PBEsol gives a neutral O interstitial in ScTaC2 [R-3m] (28-atom cell, from the pure elements) an energy of formation of 0.4 eV.
r2SCAN+D4 gives V_O (q = 0) (site 4 of 6) in alpha-Bi2SeO5 (32-atom simulation cell, with respect to the elemental phases) an energy of formation of 2.6 eV.